transition-state theory on HSE06-D3(BJ)//r2SCAN+rVV10 predicts that the etch step (*O)SiF3 + PF3(g) → *OPF2 + SiF4(g) (PF3 breaking the last Si-O back bond; once the site has reacted with 2 HF) on SiO2 (amorphous, OH surface density 4.1/nm²) (at the Si that starts bonded to F at 1.56, F at 1.57, F at 1.57 and O at 1.60 Å, whose 1.60 Å bond breaks, 1.45 nm² cell) (remark: r2SCAN+rVV10 missed its lab check on barriers; a higher saddle may lie on the way; one patch of a glass that a learned potential made; one site of one small amorphous model; the surface is metastable, as it has a lower form) has a log10 of the reaction rate per free site in s⁻¹ from the gas phase at 1 Torr and 25 °C of -26.4, a log10 of the reaction rate per free site in s⁻¹ from the gas phase at 1 Torr and 250 °C of -14.8, a log10 of the reaction rate per free site in s⁻¹ from the gas phase at 1 Torr and 600 °C of -8.5, a base-10 logarithm of the first-order rate constant in s⁻¹ for reaction of the adsorbed reactant at 25 °C of -19.9, a base-10 logarithm of the first-order rate constant in s⁻¹ for reaction of the adsorbed reactant at 250 °C of -6.4 and a base-10 logarithm of the first-order rate constant in s⁻¹ for reaction of the adsorbed reactant at 600 °C of 0.7. transition-state theory on HSE06-D3(BJ)//r2SCAN+rVV10 predicts that the reaction SiCl2(g) + Cl* → SiCl3* (insertion in a surface bond) at a surface Si atom on chlorine-passivated silicon (001) surface with 2×1 periodicity (2.36 nm² cell) (remark: not checked against measurements) has a log10 of the reaction rate per free site in s⁻¹ from the gas at 1 Torr and 400 °C of 0.8, a log10 of the reaction rate per free site in s⁻¹ from the gas at 1 Torr and 600 °C of 0.9, a log10 of the reaction rate per free site in s⁻¹ from the gas at 1 Torr and 800 °C of 1.0, a log10 of the reaction rate per free site in s⁻¹ from the gas at 1 Torr and 1000 °C of 1.2, a log₁₀ of the first-order rate constant for reaction from the adsorbed state, in s⁻¹, at 400 °C of 9.0 and a log₁₀ of the first-order rate constant for reaction from the adsorbed state, in s⁻¹, at 600 °C of 9.5. transition-state theory on RPBE//r2SCAN+rVV10 gives the reaction Ge2H6(g) → GeH3* + GeH3* (dissociative adsorption; the two halves go to facing atoms of two dimer rows) at whichever two nearby dimer atoms give the lowest path (bare Ge and bare Ge) on silicon (001) with a three-layer germanium overlayer and a clean (2×1) surface (2.36 nm² cell) (remark: r2SCAN+rVV10 missed its lab check on barriers) a log10 of the reaction rate per free site in s⁻¹ from the gas at 1 Torr and 400 °C of -7.2, a log10 of the reaction rate per free site in s⁻¹ from the gas at 1 Torr and 600 °C of -5.1, a log10 of the reaction rate per free site in s⁻¹ from the gas at 1 Torr and 800 °C of -3.8 and a log10 of the reaction rate per free site in s⁻¹ from the gas at 1 Torr and 1000 °C of -2.9.